Computed values

crystal & symmetry & theory & ΔHf [eV per atom] \\
\hline
W2BeB2 & Immm & r²SCAN & -0.33 \\
TiRuRhIn & F-43m & r²SCAN & -0.67 \\